With r2SCAN meta-GGA, we obtain for ScPO₄ (scandium orthophosphate) (Cmcm) a formation energy of -3.15 eV/atom.

With SevenNet-0 (machine-learned potential), we obtain for Ag₂BiIn₅Ni₂ (P3m1) a formation energy of -0.03 eV/atom.

Calculations on InO₇Pt₂Y (Imma) with r2SCAN meta-GGA yield a formation energy of -1.76 eV/atom.

With SevenNet-0 (machine-learned potential), we obtain for Ag₈La₁₀LiZn (I4/mmm) a formation energy of -0.24 eV/atom.

Calculations on Co₂CrNi₉ (P4/mmm) with HSE06 hybrid DFT (remark: doubtful: it includes the strain energy of another functional's geometry) yield a formation energy of -0.03 eV/atom.

Calculations on Y₂Se₃ (yttrium sesquiselenide) (Ia3̄) with GGA-PBEsol yield a formation energy of -1.88 eV/atom.

With SCAN, we obtain for Ag₂Cl₄Mn (I4̄) (remark: doubtful: it includes the strain energy of another functional's geometry) a formation energy of -0.95 eV/atom.

With GGA-PBEsol, we obtain for Li2CdSiTe4 (I-42m) a formation energy of -0.47 eV/atom.

With PET-OMat-S (machine-learned potential), we obtain for NiRuSi₃Ti (R3m) a formation energy of -0.47 eV/atom.

With HSE06 hybrid DFT, we obtain for Al₃Ca₂MgPt₄ (P4̄m2) (remark: doubtful: it includes the strain energy of another functional's geometry) a formation energy of -1.07 eV/atom.

With r2SCAN+D3(BJ), we obtain for In3GaSe4 (R3m) a formation energy of -0.65 eV/atom.

Calculations on CaIrSe₆Sr₂ (P2₁/c) with GGA-PBEsol yield a formation energy of -1.05 eV/atom.

Calculations on perovskite GaO₃Y with GGA-PBEsol yield a formation energy of -2.85 eV/atom.

Calculations on SeSnTe (C2/m) with HSE06 hybrid DFT (remark: doubtful: it includes the strain energy of another functional's geometry) yield a formation energy of -0.13 eV/atom.

Calculations on HfSi4C4Sn (Cm) with r2SCAN+rVV10 (remark: doubtful: it includes the strain energy of another functional's geometry) yield a formation energy of 0.12 eV/atom.

Calculations on CoHf₂Si₂ (C2/m) with GGA-PBEsol yield a formation energy of -0.92 eV/atom.